First-principles data

Crystal & Functional & Remark & Result \\
\hline
non-crystalline C–H (69 at.% C and 31 at.% H, mass density 2.816 g cm⁻³) & r2SCAN+rVV10 & a learned potential made the glass & Young's modulus 572 GPa; mean coordination 3.80; mean bond length 1.501 Å; formation energy 0.345 eV/atom; pressure 33 GPa \\
amorphous Si67N19H14 at 2.244 g/cm³ & r2SCAN+rVV10 & a learned potential made the glass & Young's modulus 107 GPa; mean coordination 3.75; mean bond length 2.146 Å; formation energy -0.133 eV/atom; pressure -1.2 GPa \\
amorphous N50Si50 at 2.971 g/cm³ & r2SCAN+rVV10 & a learned potential made the glass & Young's modulus 246 GPa; mean bond length 1.836 Å; formation energy -0.864 eV/atom; pressure -1.7 GPa \\
amorphous Si57N43 at 2.537 g/cm³ & r2SCAN+rVV10 & a learned potential made the glass & Young's modulus 176 GPa; mean coordination 3.50; mean bond length 1.928 Å; formation energy -0.667 eV/atom; pressure -5.6 GPa \\
non-crystalline B$_{77}$N$_{23}$ (mass density 2.198 g cm⁻³) & r2SCAN+rVV10 & a learned potential made the glass & Young's modulus 240 GPa; mean coordination 4.43; mean bond length 1.682 Å; formation energy -0.243 eV/atom; pressure -2.9 GPa \\
amorphous Si57C36H7 at 2.591 g/cm³ & r2SCAN+rVV10 & a learned potential made the glass & Young's modulus 197 GPa; mean bond length 2.023 Å; formation energy 0.209 eV/atom; pressure -4.2 GPa \\
non-crystalline B-Si (25 at.% Si, balance B, mass density 2.350 g cm⁻³) & r2SCAN+rVV10 & a learned potential made the glass & Young's modulus 213 GPa; mean coordination 5.32; mean bond length 1.904 Å; formation energy 0.273 eV/atom; pressure -3.3 GPa \\
non-crystalline H$_{24}$N$_7$O$_7$Si$_{62}$ (mass density 2.115 g cm⁻³) & r2SCAN+rVV10 & a learned potential made the glass & Young's modulus 77.7 GPa; mean bond length 2.182 Å; formation energy -0.244 eV/atom; pressure 1.1 GPa \\
non-crystalline B–C–H (45 at.% B, 38 at.% C and 17 at.% H, mass density 2.522 g cm⁻³) & r2SCAN+rVV10 & a learned potential made the glass & Young's modulus 370 GPa; mean coordination 4.53; mean bond length 1.642 Å; formation energy 0.321 eV/atom; pressure 15 GPa \\
non-crystalline Si–N–H (74 at.% Si, 9 at.% N and 17 at.% H, mass density 2.329 g cm⁻³) & r2SCAN+rVV10 & a learned potential made the glass & Young's modulus 109 GPa; mean bond length 2.240 Å; formation energy 0.0770 eV/atom; pressure 2.8 GPa \\
amorphous C31H29Si25N15 at 2.686 g/cm³ & r2SCAN+rVV10 & a learned potential made the glass & Young's modulus 234 GPa; mean coordination 3.73; mean bond length 1.761 Å; formation energy -0.179 eV/atom; pressure 9.2 GPa \\
non-crystalline C$_{0.45}$Si$_{0.39}$B$_{0.16}$ (mass density 2.735 g cm⁻³) & r2SCAN+rVV10 & a learned potential made the glass & Young's modulus 289 GPa; mean bond length 1.872 Å; formation energy 0.161 eV/atom; pressure -6.3 GPa \\
non-crystalline Si–N–H (52 at.% Si, 31 at.% N and 17 at.% H, mass density 2.499 g cm⁻³) & r2SCAN+rVV10 & a learned potential made the glass & Young's modulus 143 GPa; mean coordination 3.60; mean bond length 1.955 Å; formation energy -0.480 eV/atom; pressure 0.46 GPa \\
non-crystalline Si–N–H (48 at.% Si, 10 at.% N and 42 at.% H, mass density 2.176 g cm⁻³) & r2SCAN+rVV10 & a learned potential made the glass & Young's modulus 82.5 GPa; mean bond length 2.136 Å; formation energy -0.0259 eV/atom; pressure 6.9 GPa \\
amorphous Si60B25H15 at 2.359 g/cm³ & r2SCAN+rVV10 & a learned potential made the glass & Young's modulus 121 GPa; mean coordination 4.51; mean bond length 2.144 Å; formation energy 0.225 eV/atom; pressure 4.1 GPa \\
non-crystalline Si–B–N–H (6 at.% Si, 61 at.% B, 17 at.% N and 16 at.% H, mass density 2.294 g cm⁻³) & r2SCAN+rVV10 & a learned potential made the glass & Young's modulus 242 GPa; mean coordination 4.79; mean bond length 1.735 Å; formation energy -0.181 eV/atom; pressure 3.2 GPa \\
amorphous C58Si32N10 at 2.310 g/cm³ & r2SCAN+rVV10 & a learned potential made the glass & Young's modulus 178 GPa; mean coordination 3.40; mean bond length 1.750 Å; formation energy 0.284 eV/atom; pressure -3.6 GPa \\
non-crystalline C–H (78 at.% C and 22 at.% H, mass density 2.841 g cm⁻³) & r2SCAN+rVV10 & a learned potential made the glass & Young's modulus 568 GPa; mean coordination 3.71; mean bond length 1.509 Å; formation energy 0.427 eV/atom; pressure 20 GPa \\
non-crystalline Si–C–N–H (46 at.% Si, 24 at.% C, 25 at.% N and 5 at.% H, mass density 2.540 g cm⁻³) & r2SCAN+rVV10 & a learned potential made the glass & Young's modulus 206 GPa; mean bond length 1.866 Å; formation energy -0.323 eV/atom; pressure -8.4 GPa \\
non-crystalline Si$_{0.87}$C$_{0.13}$ (mass density 2.498 g cm⁻³) & r2SCAN+rVV10 & a learned potential made the glass & Young's modulus 139 GPa; mean bond length 2.243 Å; formation energy 0.256 eV/atom; pressure 0.067 GPa \\
non-crystalline Si$_{0.89}$C$_{0.11}$ (mass density 2.229 g cm⁻³) & r2SCAN+rVV10 & a learned potential made the glass & Young's modulus 116 GPa; mean bond length 2.294 Å; formation energy 0.299 eV/atom; pressure -4.4 GPa \\
non-crystalline B–C–H (15 at.% B, 39 at.% C and 46 at.% H, mass density 2.179 g cm⁻³) & r2SCAN+rVV10 & a learned potential made the glass & Young's modulus 257 GPa; mean coordination 4.03; mean bond length 1.559 Å; formation energy 0.216 eV/atom; pressure 26 GPa \\
amorphous Sb10Te90 & r2SCAN+rVV10 & a learned potential made the glass & Young's modulus 20.1 GPa; mean coordination 2.39; formation energy 0.0925 eV/atom \\
non-crystalline Si$_{0.78}$C$_{0.22}$ (mass density 2.419 g cm⁻³) & r2SCAN+rVV10 & a learned potential made the glass & Young's modulus 140 GPa; mean bond length 2.178 Å; formation energy 0.265 eV/atom; pressure -3.3 GPa \\
amorphous N37Si36C16H11 at 2.983 g/cm³ & r2SCAN+rVV10 & a learned potential made the glass & Young's modulus 277 GPa; mean coordination 3.56; mean bond length 1.755 Å; formation energy -0.622 eV/atom; pressure 3.6 GPa \\
non-crystalline Si–C–N–H (40 at.% Si, 29 at.% C, 11 at.% N and 20 at.% H, mass density 2.133 g cm⁻³) & r2SCAN+rVV10 & a learned potential made the glass & Young's modulus 129 GPa; mean bond length 1.888 Å; formation energy -0.0801 eV/atom; pressure -6.6 GPa \\
non-crystalline C-Si (50 at.% Si, balance C, mass density 2.720 g cm⁻³) & r2SCAN+rVV10 & a learned potential made the glass & Young's modulus 264 GPa; mean bond length 1.932 Å; formation energy 0.186 eV/atom; pressure -11 GPa \\
non-crystalline B–N–H (68 at.% B, 5 at.% N and 27 at.% H, mass density 1.439 g cm⁻³) & r2SCAN+rVV10 & a learned potential made the glass & Young's modulus 82.3 GPa; mean coordination 5.59; mean bond length 1.767 Å; formation energy 0.00567 eV/atom; pressure -1.5 GPa \\
non-crystalline B$_5$O$_{10}$Si$_{85}$ (mass density 2.318 g cm⁻³) & r2SCAN+rVV10 & a learned potential made the glass & Young's modulus 112 GPa; mean bond length 2.254 Å; formation energy -0.137 eV/atom; pressure -0.34 GPa \\
non-crystalline Si–C–N–H (28 at.% Si, 61 at.% C, 5 at.% N and 6 at.% H, mass density 2.060 g cm⁻³) & r2SCAN+rVV10 & a learned potential made the glass & Young's modulus 142 GPa; mean coordination 3.34; mean bond length 1.746 Å; formation energy 0.376 eV/atom; pressure -3.2 GPa \\
non-crystalline Si–C–N–H (46 at.% Si, 14 at.% C, 13 at.% N and 27 at.% H, mass density 2.032 g cm⁻³) & r2SCAN+rVV10 & a learned potential made the glass & Young's modulus 87.8 GPa; mean bond length 1.999 Å; formation energy -0.134 eV/atom; pressure -1.3 GPa \\
non-crystalline Si–B–N–H (50 at.% Si, 10 at.% B, 13 at.% N and 27 at.% H, mass density 1.971 g cm⁻³) & r2SCAN+rVV10 & a learned potential made the glass & Young's modulus 77.3 GPa; mean coordination 3.79; mean bond length 2.115 Å; formation energy -0.0614 eV/atom; pressure -0.86 GPa \\